Computed values

## (110) face of rutile TiO2 without adsorbates, ligand transfer O* + Htfac → O-H* + tfac* (tfac = trifluoroacetylacetonate), which hands tfac to a top Ti atom (originally bonded to 5 O), 1.15 nm² cell
r2SCAN+rVV10 results
remark: sensitive to the slab's thickness
q_Bader(Ti, reacting atom) at the TS: 2.34 e
q_Bader(H, reacting atom) at the TS: 0.66 e

## TiN(111), with a full layer of NH in the places of the next N, reaction N-TiF3* + NH3 → N-TiF2(NH2)* + HF (co-reactant's ligand exchange; following N-H* + TiF4 → N-TiF3* + HF; the grafted Ti is bonded to one N of the surface), 0.93 nm² cell
r2SCAN+rVV10 results
Bader charge of reacting Ti (TS): 2.22 e
Bader charge of reacting F (TS): -0.80 e
Bader charge of reacting N (TS): -1.28 e
Bader charge of reacting H (TS): 0.58 e